{"compound": "PdRhTi4", "space_group": "P4/mmm", "method": "DFT-HSE06", "remark": "without LO-TO splitting", "maximum zone-center phonon frequency (no LO-TO splitting) [cm-1]": 341}